First-principles data

With AMSET (on HSE06's bands), we obtain for In5As3P2 in R3m (wavelength: 850, thickness: 1500, diameter: 30, bias: 3, gap: HSE06, bands: hse06) a μn (photodiode) of 5769.3 cm²/(V s) and a mobility μp of holes in the photodiode material of 260.0 cm²/(V s).